First-principles data

MACE-MPA-0 (machine-learned potential) gives NbCrCSi in P4/mmm a volume of 12.5 Å3/atom.
PBEsol predicts that cubic Y2O3 in Ia-3 (-3% biaxial strain in the (001) plane, other dimensions held) has an average nearest-neighbor distance of 2.189 Å, a shortest Y nearest-neighbour distance of 2.183 Å and a distance from Y to its farthest first-shell neighbor of 2.293 Å.
LDA gives ordered Hf$_{0.2}$Zr$_{0.4}$Ti$_{0.4}$N in R$\bar{3}$m (ε$_{biax}$ = -1.6% in the (0001) plane) a DOS near E$_{F}$ (about ±0.2 eV) of 0.373 states/eV per atom.
MACE-MPA-0 (machine-learned potential) gives Nb4VC2N3 in P-6m2 a volume of 10.8 Å3/atom.